DFT results

SiH₃N(C(C)(C)C)₂ at 200 °C by our DFT code (PBE-D3) → E_TS on oxide 0.01 eV, reaction energy ΔE on oxide -0.95 eV
BaPd5 (space group P6/mmm), (0001) surface by DFT (PBE) → surface energy σ 1.22 J m-2
strontium in Ga₁₉In₁₇N₃₆ of thickness 5 nm by HSE06 configuration-coordinate curves, with band edges from PBE+U shifted to HSE06 → energy barrier for electron capture 0.0780 eV
TlHfS₂ (space group P3m1) by r²SCAN+rVV10 → theoretical density 7.64 g/cm3, ΔE vs. competing phases 30 meV per atom, cohesive energy of the solid 5.14 eV atom⁻¹, total DOS at the Fermi energy 0.47 per eV per atom
Na₂SnTeO₆ (space group P3̄1c) by r2SCAN meta-GGA → theoretical density 4.88 g/cm3, ΔE vs. competing phases 33 meV per atom, cohesive energy of the solid 4.12 eV atom⁻¹
CsZnCl₃ (space group P6₃/mmc) by r²SCAN+rVV10 → E_form -1.86 eV atom⁻¹
ZrPdAg (space group I4mm) by r2SCAN meta-GGA → theoretical density 9.40 g/cm3, ΔE vs. competing phases -8 meV per atom, cohesive energy of the solid 4.68 eV atom⁻¹, total DOS at the Fermi energy 0.43 per eV per atom
HfSnO₄ (space group Pmmm) by HSE06 hybrid DFT → computed electronic band gap 3.87 eV
Ca in Al17Ga19N36 by HSE06 multiphonon capture (equal parabolas, linear coupling) plus radiative capture → log₁₀ C_p -6.57 cm³/s
BaPbHf₂O₆ (space group R3) by r2SCAN meta-GGA → V/N 14.4 Å^3/atom
PdInCl₇ (space group P1̄), NSP calculation by r²SCAN+rVV10 → E_form -0.95 eV atom⁻¹
CsLaZnTe₃ (space group Cmcm) by r²SCAN+rVV10 → E_form -1.35 eV atom⁻¹
Ag on Pd(100) (substrate temperature 380 K, deposition rate 100 ML/s) by VASP (PBE) → E_diff (terrace) 0.474 eV, total barrier for downward step crossing 0.469 eV, base-10 logarithm of the areal density of islands in cm⁻² 12.86, uncoated seed fraction at a nominal thickness of 1 ML 18.4 %, fraction of atoms exchanged into the seed layer 0.0 %
ScMg₂ (space group P4/nmm) by r2SCAN meta-GGA → theoretical density 2.23 g/cm3, ΔE vs. competing phases 7 meV per atom, cohesive energy of the solid 2.51 eV atom⁻¹, total DOS at the Fermi energy 0.55 per eV per atom
scheelite-type BaWO₄ by DFT (PBEsol) → theoretical density 6.49 g/cm3; vs experimental value: density = 6.4 g/cm³ (tetragonal)
PON (space group Cc) by r2SCAN meta-GGA → theoretical density 2.69 g/cm3, ΔE vs. competing phases -53 meV per atom, cohesive energy of the solid 4.95 eV atom⁻¹